At the r2SCAN+rVV10 level, ZrCp(NMe2)3 adsorbed on dried amorphous SiO2, with strained, exposed Si and 1.4 free OH per nm² (molecularly adsorbed at 0.69 per nm²) (remark: partly dissociated, with a bond stretched by over 18%; one small patch, and a learned potential made the glass; the surface is metastable, as it has a lower form; at best metastable, as a reacted form is lower in r2SCAN+rVV10) shows a net Bader charge on the adsorbate of 0.02 e and a vacuum level shift on adsorption of -1.59 eV. At the DD-RSH-CAM level, an Y(Sc) center in ordered Sc0.125Al0.875N (Cm) (ordered alloy) shows a zero phonon line (electron capture at charge +1) of 4.96 eV, a relaxation energy (electron capture at charge +1) of 0.86 eV, a mean phonon energy (electron capture at charge +1) of 71 meV, a lower bound on the Huang Rhys factor (electron capture at charge +1) of 12.1, a classical barrier to nonradiative capture (electron capture at charge +1) of 4.88 eV and an emission peak if radiative (electron capture at charge +1) of 4.10 eV. According to DFT (r2SCAN), an H atom (of a hydroxyl; nearest O at 0.975 and 2.16 Å; its O has Ga at 1.93 Å (which has 4 O), Zn at 2.18 Å (4 O)) at interstitial H (charge +1; as a hydroxyl; nearest metals Ga at 2.4 Å, Zn at 2.5 Å, Zn at 2.7 Å, Zn at 2.7 Å and Zn at 3.2 Å) in reduced-density amorphous InGaZnO4 (ρ = 4.75 g cm⁻³) (remark: such values missed their lab check, which had only other elements; a learned potential made the glass) has a quadrupole coupling C_Q of ²H of 0.270 MHz and a field-gradient asymmetry η of 0.05. At the r2SCAN+rVV10 level, wurtzite GaN with La on 8.33% of the cation sites ((0001) film at +2% biaxial strain, one quasi-random Ga44La4N48 cell, single domain) (remark: this method missed its lab check) shows a piezoelectric constant d33,f of a clamped film (along its normal) of 3.75 pm/V. According to binary-encounter-Bethe (BEB) theory on Hartree-Fock orbitals with an ωB97M-V threshold, gaseous Y(OMe)3 (name: trimethoxoyttrium) (remark: not checked against measurements; its ionization threshold is unsure; Hartree-Fock's electronic state may differ from DFT's) has a total electron-impact ionization cross section at 70 eV of 17.5 Å², a total electron-impact ionization cross section at 100 eV of 17.5 Å², a total electron-impact ionization cross section at 200 eV of 14.4 Å², a total electron-impact ionization cross section at 500 eV of 8.69 Å² and a total electron-impact ionization cross section at 1000 eV of 5.33 Å². According to optB88-vdW//rev-vdW-DF2, the reaction TiCp(NH)Cl2* → TiCpCl2* + NH* on N/Ti-terminated TiN(100) (remark: the same calculation in rev-vdW-DF2 missed its lab check; a lower path, on which other bonds change too, may exist; a much lower path may exist) has an activation barrier from the adsorbed reactant of 1.97 eV. At the rev-vdW-DF2 level, the band of the antisymmetric C-H stretch of CH3 bonded to N (the higher in wavenumber of 2 such; 3 modes per cell) at the reacting site after the step Si-H* + HfCp(NMe2)3 → Si-Hf(C5H5)(NMe2)2* + HNMe2 on Si(100)-(2×1), with one H on each dimer atom (1.2 nm² cell) (remark: the product may have lower forms) shows a harmonic wavenumber (intensity-weighted mean) of 3000 cm-1. At the DFT (r2SCAN) level, a Ru(Nb) center in niobium metal (remark: the same calculation in PBEsol missed its lab check) shows a relaxation volume of -5.7 Å³, a slope of the formation energy with tensile biaxial strain in the (110) plane of 29 meV/% and a slope of the formation energy with tensile strain under uniaxial stress along [100] of 19 meV/%. At the r2SCAN+rVV10 level, a slab model of the orthorhombic Pca21 HfO2 (101) surface (free-standing, 8 cation layers) (polar axis [001], (1×2) surface cell of 73 Å² with 3 × (F⁻ adsorbed on the P+ surface, F substituted for O on the P− surface)) (remark: not checked against measurements) shows a mean bond length of O bound to 3 cations (at the polarization's negative face) of 2.10 Å and a mean Bader charge of O bound to 3 cations (at the polarization's negative face) of -1.30 e. At the DFT (r2SCAN) level, an O atom (bonded to 2 In and 2 Zn; 2.74 Å from the defect) at interstitial H (charge -1; as H on metal; nearest metals In at 1.9 Å, In at 2.0 Å, In at 2.2 Å, Zn at 2.9 Å and In at 3.5 Å) in amorphous In-Ga-Zn oxide (In:Ga:Zn = 5:1:6) (remark: not checked against measurements; a learned potential made the glass; usually not the lowest form at this charge; includes a lasting rearrangement of the glass; without the cell's charged background, about 0.2 eV higher per unit of positive charge; with the core hole its sign may differ) shows an initial-state O 1s binding-energy shift (relative to its element's mean in the defect-free film) of -0.21 eV and an initial-state O 1s binding-energy shift (relative to the same atom without the defect) of 0.01 eV. At the transition-state theory on rev-vdW-DF2//r2SCAN+rVV10 level, the reaction Hthd → thd* + H* (by O-H scission; Hthd = 2,2,6,6-tetramethyl-3,5-heptanedione (enol)) on bare Mo(110) (1.54 nm² cell, gas at 10 Pa) (remark: this method missed its lab check on sticking probabilities) shows a Arrhenius activation energy of the reaction from the adsorbed state (250 °C) of 0.38 eV, a log10 of the rate constant of the reaction from the adsorbed state in s⁻¹ (250 °C) of 9.5, a log10 of the reverse rate constant in s⁻¹ (250 °C) of -4.5 and a log10 of the reaction probability per collision (250 °C) of 0.0. According to scalar-relativistic r2SCAN, a free pair of neutral neon and antimony atoms (lowest state found, V(r)/(Z_1Z_2e²/4πε_0r)) (remark: not checked against measurements) has a screening function (0.5 Å apart) of 0.0681, a screening function (0.6 Å apart) of 0.0465, a screening function (0.7 Å apart) of 0.0331, a screening function (0.8 Å apart) of 0.0243, a screening function (0.9 Å apart) of 0.0176 and a screening function (1 Å apart) of 0.0123. According to HSE06 on r2SCAN geometries, a Zn atom (neighbours O at 1.92, 2.01, 2.03 and 2.25 Å; H at 1.60 Å; nearest metal Zn at 2.81 Å; 1.6 Å from the defect) at interstitial H (charge 0; as H on metal; nearest metals Zn at 1.6 Å, Ga at 2.5 Å, Zn at 2.8 Å, Ga at 3.0 Å and In at 3.2 Å) in amorphous In-Ga-Zn-O (In:Ga:Zn = 1:3:2) (remark: a learned potential made the glass; the structure isn't a minimum in HSE06; this form is never the stable one in HSE06) has a net s spin on the atom (in its PAW sphere) of 0.007 electrons, a net p spin on the atom (in its PAW sphere) of 0.016 electrons and a net d spin on the atom (in its PAW sphere) of 0.108 electrons. At the r2SCAN+rVV10 level, the reaction Hf(OtBu)4 → C16H35HfO4* + H* (by C-H scission; Hf(OtBu)4 = tetrakis(tert-butoxo)hafnium) at a full inhibitor layer of aniline (bound by aniline → C6H6N* + ½ H2; 5.4 per nm²), less one molecule per cell, on bare (111) face of copper (A = 1.48 nm² per cell) shows a Bader charge of the reacting C atom at the transition state of -0.17 e and a Bader charge of the reacting H atom at the transition state of -0.13 e. At the RPBE + defect scattering theory level, off-center C on Al's site in Re2Al (I4/mmm) (remark: not checked against measurements; spin-orbit coupling would change it) shows a residual resistivity in the dilute limit (averaged over directions) of 16.5 μΩ cm per at.%. According to DFT (PBEsol), polar orthorhombic (Pca21) ZrO2 with Sr on 3.12% of the cation sites and compensating vacancies on 1.56% of the O sites ((111) film at 0% biaxial strain, one quasi-random Zr31SrO63 cell, uniform polarization reversal with oxygen crossing the cation planes, through Pbcm) (remark: the same calculation in r2SCAN+rVV10 missed its lab check; real films switch at far lower fields) has an intrinsic coercive field from the path's steepest slope (forward) of 16.3 MV/cm and an intrinsic coercive field from the path's steepest slope (backward) of 15.0 MV/cm.